Calculated properties

| formula | symmetry | system | theory | work function φ [eV] |
|---|---|---|---|---|
| GaPt2Sc2 | - | thin (100)-oriented layer, roughly 8 angstroms thick, using the ordered phase's crystallographic axes | optB88-vdW | 4.47 |
| La3Ni2RhSn3 | - | thin (10-10)-oriented layer, about 13 Å thick, orientation given in the ordered crystal's axes, with praseodymium in place of the outermost lanthanum | DFT (PBEsol) | 2.89 |
| tantalum ditelluride | - | 2D sheet | mBEEF | 5.22 |
| Sn3Te | No. 123 | (1 1 0) face, 12.3 Å thick film | DFT-LDA | 4.23 |
| ordered Mg2.5Zn0.5Cu2 | No. 123 | (1 1 0) face, 8.8 Å thick film | DFT (r2SCAN) | 3.90 |
| Ga2PtZr | No. 62 | (0 0 1) face, 4.9 Å thick film | r²SCAN+SOC | 4.46 |
| Mn2Ge | - | (10-10) film, about 14 Å thick | BEEF-vdW | 4.52 |
| AgAu3 | No. 187 | (11-20) face, 7.1 Å thick film | DFT-LDA | 5.18 |
| Au2LaNi | No. 63 | (0 0 1) face, 7.5 Å thick film | r²SCAN+rVV10 | 4.28 |
| InLaPdPt | No. 187 | (11-20) face, 6.9 Å thick film | optB88-vdW | 3.71 |
| In2Mg6N | No. 225 | (1 1 1) face, 20.4 Å thick film | DFT (PBEsol) | 3.91 |
| Ga12Mn | No. 204 | (0 0 1) face, 3.7 Å thick film | DFT (r2SCAN) | 4.21 |